According to MACE-MPA-0 (machine-learned potential), orthorhombic Pb4Se2STe in Cmmm (remark: doubtful: the cell and its end members may not have kept one structure) has an energy relative to the composition-weighted average of Pb4Se3Te and Pb4S3Te in their Cmmm forms of -8.484 meV per atom.